Simulation summary

The (011) surface of Y$_2$CuGe$_6$ (yttrium copper germanide) [Amm2] (outermost layer a half layer of Ge, subsurface Ge and Ge and, on the other side, outermost layer a half layer of Ge, subsurface Y, Ge and Ge) was studied in r2SCAN, where its mean surface energy equals 0.91 J/m² and its mean tensile surface stress averaged over directions equals 1.0 N/m.
a Tl$_2$CdGeTe$_4$(211) slab [I$\bar{4}$2m] (outermost layer Te, subsurface Tl (out of TlCd) and TlGe and, on the other side, outermost layer Cd (out of TlCd), subsurface Te, Te and Te) was studied in r2SCAN+rVV10, where its mean surface energy equals 0.51 J/m² and its mean tensile surface stress averaged over directions equals -0.1 N/m.
Within r2SCAN, the (01$\bar{1}$2) surface of Sr$_2$Pd$_3$Ge (strontium palladium germanide) [R$\bar{3}$m] (outermost layer PdGe, subsurface Sr and, on the other side, outermost layer Sr, subsurface 2 Pd) is found to have a mean surface energy of 0.78 J/m² and a mean tensile surface stress averaged over directions of 1.7 N/m.
Within r2SCAN+rVV10, the (100) surface of In2AsP [P-4m2] (ending in InAs over InP and, on the other side, ending in InP over InAs) is found to have a mean surface energy of 0.76 J/m² and a mean tensile surface stress averaged over directions of 0.5 N/m.
Within r2SCAN+rVV10, an ordered HgTe$_{0.75}$S$_{0.25}$(001) slab [P$\bar{4}$m2] (outermost layer a half layer of Hg, subsurface S and, on the other side, outermost layer a half layer of Hg, subsurface Te, Hg, Te, Hg and Te) is found to have a mean surface energy of 0.24 J/m² and a mean tensile surface stress averaged over directions of 0.1 N/m.
a beta-NbH(110) slab (outermost layer Nb, subsurface NbH$_2$ and, on the other side, outermost layer NbH$_2$, subsurface Nb) was studied in r2SCAN, where its mean surface energy equals 2.26 J/m² and its mean tensile surface stress averaged over directions equals 1.6 N/m.
The (010) surface of Pt-Cd compound Pt$_3$Cd [Cmmm] (outermost layer 2 Pt, subsurface PtCd and, on the other side, outermost layer PtCd, subsurface 2 Pt) was studied in r2SCAN, where its mean surface energy equals 1.81 J/m² and its mean tensile surface stress averaged over directions equals 2.8 N/m.
Within r2SCAN, the (112) surface of Bi$_{14}$MoO$_{24}$ (bismuth molybdenum oxide) [P1] (outermost layer BiO, subsurface Bi$_2$O$_2$ and Bi$_2$O$_4$ and, on the other side, outermost layer BiO, subsurface Bi$_2$O$_2$ and BiO$_3$) is found to have a mean surface energy of 0.25 J/m² and a mean tensile surface stress averaged over directions of 0.2 N/m.